In the lab, undoped O4SiZr (body-centred tetragonal, I41/amd) shows a band gap of 6.5 eV (approximate experimental value). GGA-PBEsol gives the point defect Cr_Si in O4SiZr (space group I4_1/amd, #141) (1 out of 8) (remark: doubtful) a calculated widest gap near the Fermi level of 1.885 eV.

WC predicts that SnTe5Tl2 (space group Fmmm, #69) has a calculated gap between filled and empty levels of 0.020 eV.

r²SCAN gives Ga substituting for Zn in LaPd4ZnAl2 (space group R-3m) (1 in 4) a substitution energy of -0.1 eV.

r²SCAN predicts that cubic CdCl3Cs (space group Pm-3m, #221) (remark: doubtful) has a hole mass (harmonic mean over directions) of 0.628 m_e.